DFT-r2SCAN run on monoclinic Mo2NbW4 (Cm, monoclinic), biaxially strained by +1.5% in the (001) plane finished: lattice constant a = 18.59 Å, cell parameter along the b axis = 4.567 Å, c-axis length = 2.720 Å, density ρ = 14.76 g/cc, average nearest-neighbour interatomic distance = 2.720 Å, shortest W nearest-neighbour distance = 2.720 Å